{"compound": "2H beta-GaSe", "expt.": "band gap = 2.04 eV (hexagonal)", "method": "r²SCAN+rVV10", "calculated E_gap [eV]": 1.47}
{"compound": "PdCs2Cl4", "space_group": "P4/mmm, tetragonal", "method": "hybrid DFT (HSE06)", "calculated E_gap [eV]": 3.36}
{"compound": "AlTlSe2", "space_group": "I4/mcm, tetragonal", "method": "HSE06+D3", "calculated E_gap [eV]": 0.85}
{"compound": "ilmenite NaBiO3", "space_group": "R-3", "expt.": "band gap = 2.53 eV", "method": "hybrid DFT (HSE06)", "calculated E_gap [eV]": 2.65}
{"compound": "MoHf2Li10N8", "space_group": "P2_1/m, monoclinic", "method": "hybrid DFT (HSE06)", "calculated E_gap [eV]": 3.17}
{"compound": "Rb3TaO8", "space_group": "I-42m, tetragonal", "method": "DFT (r2SCAN)", "calculated E_gap [eV]": 3.92}
{"compound": "ordered GeAs0.75P1.25", "space_group": "Cm, monoclinic", "method": "hybrid DFT (HSE06)", "calculated E_gap [eV]": 2.07}
{"compound": "TeO2", "space_group": "P2_1/c, monoclinic", "expt.": "TeO2 (α, P41212): optical gap = 3.75 eV", "method": "r²SCAN+rVV10", "calculated E_gap [eV]": 3.02}